With r2SCAN meta-GGA, we obtain for Cr2CN (space group C2/m) a bulk modulus of 264 GPa.
With r2SCAN+rVV10, we obtain for Na2CsSbSe4 (space group I-42m) a bulk modulus of 20 GPa.
Calculations on Nb2Sc4C3O3 (space group P-3m1) with r2SCAN meta-GGA yield a bulk modulus of 210 GPa.
Calculations on GaNb4C2 (space group Cmcm) with r2SCAN meta-GGA yield a bulk modulus of 224 GPa.